| Formula | Symmetry | System | Functional | Work function [eV] |
|---|---|---|---|---|
| hexagonal Au3Ag(0001) slab | P6_3/mmc | thickness t = 9.6 Å | r²SCAN+rVV10 | 4.99 |
| CaTi2Ir3 | P4/mmm | (101) surface, 8.7 Å film | r²SCAN+SOC | 3.60 |
| monoclinic Ag3Al7(110) slab | C2/m | thickness t = 8.7 Å | DFT (PBEsol) | 4.14 |
| orthorhombic Ti3Ge(010) slab | Cmcm | thickness t = 9.1 Å | DFT (PBEsol) | 4.53 |
| V3Si2 | P4/mbm | (100) surface, 9.5 Å film | DFT-LDA | 4.43 |
| TiPt2 | - | (010)-oriented slab, about 8 Å thick, with palladium in place of the outermost platinum | DFT (r2SCAN) | 4.28 |
| L12 NbRh3(111) slab | - | thickness t = 11.1 Å | DFT-LDA | 5.29 |
| La2Ag2SiSn | P3m1 | (11-20) surface, 7.0 Å film | DFT (PBEsol) | 3.84 |